DFT-r2SCAN gives Cd2SiO4 in I-42m a theoretical density of 4.913 g/cm³, an average distance from each atom to its closest neighbor of 1.792 Å, a unit-cell parameter a of 5.280 Å, a unit-cell parameter c of 7.686 Å and an average distance from the O site to the atoms in its nearest-neighbour shell of 1.634 Å.
DFT-r2SCAN gives NaSnAs in R3m a theoretical density of 4.361 g/cm³, an average distance from each atom to its closest neighbor of 2.828 Å, a unit-cell parameter a of 4.012 Å, a unit-cell parameter c of 17.75 Å and a mean bond length between the Na site and its 14 nearest neighbours of 3.631 Å.
DFT-r2SCAN predicts that InTi2AlSb4 in R3m has a theoretical density of 5.232 g/cm³, an average distance from each atom to its closest neighbor of 2.747 Å, a unit-cell parameter a of 4.575 Å, a unit-cell parameter c of 38.06 Å and a mean bond length between the Ti site and its 4 nearest neighbours of 2.798 Å.
DFT-r2SCAN predicts that ordered CaMg2S0.5Se2.5 in P-1 has a theoretical density of 3.811 g/cm³, an average distance from each atom to its closest neighbor of 2.705 Å, a unit-cell parameter a of 6.834 Å, a unit cell dimension b of 6.842 Å, a unit-cell parameter c of 6.868 Å and an average nearest-neighbor distance around Mg (CN = 6) of 2.767 Å.
DFT-r2SCAN gives Sr3InO in Pm-3m (-1% biaxial strain in the (001) plane) a theoretical density of 4.671 g/cm³, an average distance from each atom to its closest neighbor of 2.801 Å, a smallest first-neighbour distance of strontium of 2.575 Å, a largest Sr–ligand distance in the first coordination shell of 2.639 Å and a strain component in the direction normal to (001) of 1.474 %.
HSE06+D3 predicts that Y4Se3SCl4 in Fmm2 has a theoretical density of 3.697 g/cm³, an average distance from each atom to its closest neighbor of 2.701 Å, a unit-cell parameter a of 8.055 Å, a unit cell dimension b of 11.08 Å, a unit-cell parameter c of 15.42 Å and an average nearest-neighbor distance around S (CN = 4) of 2.747 Å.
DFT-r2SCAN gives MnZn4 in Im-3m (remark: not the ground state) a theoretical density of 5.576 g/cm³, an average distance from each atom to its closest neighbor of 2.483 Å, a unit-cell parameter a of 5.734 Å and a mean bond length between the Zn site and its 2 nearest neighbours of 2.483 Å.
r²SCAN+D3(BJ) predicts that SbInSe2Te in Cm has a theoretical density of 6.117 g/cm³, an average distance from each atom to its closest neighbor of 2.792 Å, a unit-cell parameter a of 19.78 Å, a unit cell dimension b of 4.058 Å, a unit-cell parameter c of 7.115 Å and a conventional-cell β of 96.86 degrees.
DFT-PBEsol predicts that PbAgO2 in P4/mmm has a theoretical density of 9.672 g/cm³, an average distance from each atom to its closest neighbor of 2.249 Å, a unit-cell parameter a of 4.200 Å, a unit-cell parameter c of 3.378 Å and a mean bond length between the Pb site and its 8 nearest neighbours of 2.695 Å.
DFT-HSE06 predicts that Mg2AuInSe4 in Cm has a theoretical density of 5.181 g/cm³, an average distance from each atom to its closest neighbor of 2.560 Å, a unit-cell parameter a of 15.51 Å, a unit cell dimension b of 4.254 Å, a unit-cell parameter c of 7.451 Å and a conventional-cell β of 118.1 degrees.
DFT-r2SCAN predicts that Pb3Hg2SSe4 in R3m has a theoretical density of 6.640 g/cm³, an average distance from each atom to its closest neighbor of 2.765 Å, a unit-cell parameter a of 4.355 Å, a unit-cell parameter c of 62.62 Å and a mean bond length between the Pb site and its 4 nearest neighbours of 2.945 Å.
In experiments on unstrained TiAl3 (D0_22, I4/mmm), the density is 3.369 g/cm³. DFT-r2SCAN gives L12 TiAl3 in Pm-3m (+1% uniaxial strain along [110]) a theoretical density of 3.436 g/cm³, an average distance from each atom to its closest neighbor of 2.793 Å, a smallest first-neighbour distance of titanium of 2.793 Å, a largest Ti–ligand distance in the first coordination shell of 2.825 Å and a mean transverse strain ε_trans of -0.206 %.